orthorhombic TaAsTe (#71) by r2SCAN meta-GGA → shortest As–As bond length 2.68 angstrom, NN Ta–As separation 2.70 angstrom, NN Ta–Te separation 2.92 angstrom
tetragonal lanthanum cobalt iridium arsenide La2CoIr3As4 (#115) by r2SCAN meta-GGA → NN Ir–As separation 2.46 angstrom, NN Co–As separation 2.51 angstrom, NN La–As separation 3.25 angstrom
monoclinic Sc4RuBi intermetallic (#15) by r2SCAN meta-GGA → NN Sc–Ru separation 2.67 angstrom, NN Sc–Bi separation 3.08 angstrom
monoclinic copper uranium chloride CuUCl6 (#12) by r2SCAN+rVV10 → NN Cu–Cl separation 2.46 angstrom, NN U–Cl separation 2.52 angstrom
orthorhombic AgTaO2(SeO3) (#57) by r2SCAN meta-GGA → NN Se–O separation 1.67 angstrom, NN Ta–O separation 1.88 angstrom, NN Ag–O separation 2.29 angstrom
triclinic C15H14Br2O4 (#2) by r2SCAN+rVV10 → NN C–H separation 1.08 angstrom, NN C–O separation 1.21 angstrom, shortest C–C bond length 1.35 angstrom, NN C–Br separation 1.88 angstrom
monoclinic zirconium selenide Zr2Se3 (#11) by r2SCAN meta-GGA → NN Zr–Se separation 2.66 angstrom
MgThNpO6 (P-31c) by r2SCAN+U → NN Np–O separation 2.06 angstrom, NN Mg–O separation 2.10 angstrom, NN Th–O separation 2.34 angstrom